Calculated properties

Crystal, Symmetry, Case, Theory, Result
Pr2 S5 Th1, "Pnma, orthorhombic", 300 K, r2SCAN meta-GGA, lattice thermal conductivity (a) 2.1 W/(m K); lattice thermal conductivity (b) 2.7 W/(m K); lattice thermal conductivity (c) 2.4 W/(m K)
Ba2 F2 S3 Sn1, "Pnma, orthorhombic", 600 K, r2SCAN meta-GGA, lattice thermal conductivity 1.3 W/(m K); isotopically pure lattice thermal conductivity 1.3 W/(m K); lattice thermal conductivity in 100 nm grains 1.0 W/(m K); lattice thermal diffusivity 0.76 mm²/s; isochoric heat capacity 1.69 MJ/(m³ K); heat capacity weighted anharmonic linewidth percent of frequency 4.9
Ba5 Mn4 O21 Sm8, "I4/m, tetragonal", 600 K, r2SCAN+U, lattice thermal conductivity (a) 1.3 W/(m K); lattice thermal conductivity (b) 1.3 W/(m K); lattice thermal conductivity (c) 1.6 W/(m K)
Ba2 Cr1 O6 Ta1, "Fm-3m, cubic", 600 K, r2SCAN+U, lattice thermal conductivity 5.3 W/(m K); isotopically pure lattice thermal conductivity 5.3 W/(m K); lattice thermal conductivity in 100 nm grains 3.9 W/(m K); lattice thermal diffusivity 1.8 mm²/s; isochoric heat capacity 2.97 MJ/(m³ K); heat capacity weighted anharmonic linewidth percent of frequency 2.7